Calculated properties

Pca2_1 HfO₂:Mo with 12.5% Mo and 6.25% charge-compensating vacancies, both on the cation sublattice, no applied stress, one SQS realization with cell contents Hf₂₆Mo₄O₆₄ by r2SCAN+rVV10 → effective coordination of Mo atoms 4.7, mean bond length at Mo sites 1.871 angstrom, effective coordination of Hf atoms 6.5, mean bond length at Hf sites 2.117 angstrom, effective coordination of O atoms 2.9, mean bond length at O sites 2.068 angstrom